The point defect Fe_Co (13-fold site) in Co2Ti3 (P4/mmm, #123) (1 of 16 replaced) was studied in r²SCAN (remark: doubtful), where its net spin moment of the cell equals 11.62 μB.